rev-vdW-DF2 predicts that triclinic Ge4Te3SSe4 [P1, triclinic] (remark: doubtful: the cell and its end members may not have kept one structure) has a ΔE_mix vs. P21/c GeSSe and P21/c GeTeSe of 4.915 meV atom⁻¹.